At the r2SCAN level, TaP (I41md) shows an average self-force constant of Ta of 296 N/m and an average self-force constant of P of 242 N/m. According to r2SCAN, BaNb4O6 (No. 123) (600 K) (remark: metallic, and in good metals electrons carry most of the heat; by r2SCAN, their part is 29 W/(m K) at 300 K; the lattice part leaves out scattering by electrons, so may be too high) has an a-axis phonon thermal conductivity κ_ph of 6.3 W/mK, a LTC along the b-axis of 6.3 W/mK and a κ_L,c of 3.3 W/mK. At the r2SCAN level, BeB2C2 (No. 59) shows an ion-clamped dielectric constant of 8.17, an ionic dielectric constant ε_ion of 1.87, an optical refractive index of 2.86, a linear birefringence of 0.574, a reflectance in the transparent region below the gap of 0.232 and an electronic polarizability α_e of 6.54 Å³ per formula unit. According to r²SCAN and r²SCAN+rVV10, WSe2 (No. 187) (remark: signs depend on the cell's orientation) has an ionic contribution to the electro-optic coefficient r22 of 0.09 pm/V.